At the r²SCAN + SOC level, B1 Li1 Si1 (space group F4̄3m, No. 216) shows a VB split-off energy of 0.013 eV, a hole-band spin splitting of 0.00 meV and a SOC-induced conduction-band spin splitting of 0.00 meV.
According to r²SCAN + SOC, strontium zinc chloride (SrZnCl₄) (space group I4₁/a, No. 88) has a VB split-off energy of 0.089 eV, a hole-band spin splitting of 0.00 meV, a valence-band spin-splitting constant of 0.00 eV Å, a SOC-induced conduction-band spin splitting of 0.00 meV and a conduction-band spin-splitting constant α of 0.00 eV Å.
According to r²SCAN + SOC, cubic CsK₂Sb has a VB split-off energy of 0.49 eV, a hole-band spin splitting of 0.00 meV, a valence-band spin-splitting constant of 0.00 eV Å, a SOC-induced conduction-band spin splitting of 0.00 meV and a conduction-band spin-splitting constant α of 0.00 eV Å.
According to r²SCAN + SOC, sodium niobium selenide (Na₃NbSe₄) (space group P4̄3m, No. 215) has a VB split-off energy of 0.17 eV, a hole-band spin splitting of 0.00 meV and a SOC-induced conduction-band spin splitting of 0.00 meV.
According to r²SCAN + SOC, Hf2 N2 Se1 (space group P3̄m1, No. 164) has a VB split-off energy of 0.38 eV, a hole-band spin splitting of 0.00 meV, a valence-band spin-splitting constant of 0.00 eV Å, a SOC-induced conduction-band spin splitting of 0.00 meV and a conduction-band spin-splitting constant α of 0.00 eV Å.
At the r²SCAN + SOC level, AgSc5S8 (space group F-43m) shows a VB split-off energy of 0.005 eV, a hole-band spin splitting of 0.00 meV and a SOC-induced conduction-band spin splitting of 0.00 meV.
According to r²SCAN + SOC, S3 Se1 Sr4 (space group P4/mmm, No. 123) has a VB split-off energy of 0.23 eV, a hole-band spin splitting of 0.00 meV, a valence-band spin-splitting constant of 0.00 eV Å, a SOC-induced conduction-band spin splitting of 0.00 meV and a conduction-band spin-splitting constant α of 0.00 eV Å.
According to r²SCAN + SOC, SrCaZnSbAs (space group Cmc21) has a VB split-off energy of 0.47 eV, a hole-band spin splitting of 9 meV, a valence-band spin-splitting constant of 0.45 eV Å, a SOC-induced conduction-band spin splitting of 0.00 meV and a conduction-band spin-splitting constant α of 0.07 eV Å.
At the r²SCAN + SOC level, cesium silver iridium fluoride (Cs₂AgIrF₆) (space group Fm3̄m, No. 225) shows a VB split-off energy of 0.75 eV, a hole-band spin splitting of 0.00 meV, a valence-band spin-splitting constant of 0.00 eV Å, a SOC-induced conduction-band spin splitting of 0.00 meV and a conduction-band spin-splitting constant α of 0.00 eV Å.
According to r²SCAN + SOC, sodium lanthanum osmium hydride (NaLaOsH₆) (space group F4̄3m, No. 216) has a VB split-off energy of 0.40 eV, a hole-band spin splitting of 0.00 meV, a SOC-induced conduction-band spin splitting of 14 meV and a conduction-band spin-splitting constant α of 0.20 eV Å.
According to r²SCAN + SOC, titanium manganese ruthenium antimonide (TiMnRuSb) (space group F4̄3m, No. 216) has a VB split-off energy of 0.033 eV, a hole-band spin splitting of 0.00 meV and a SOC-induced conduction-band spin splitting of 0.00 meV.
According to r²SCAN + SOC, Cu1 In2 P1 Se2 (space group I4̄m2, No. 119) has a VB split-off energy of 0.080 eV, a hole-band spin splitting of 1 meV, a valence-band spin-splitting constant of 0.22 eV Å, a SOC-induced conduction-band spin splitting of 0.00 meV and a conduction-band spin-splitting constant α of 0.30 eV Å.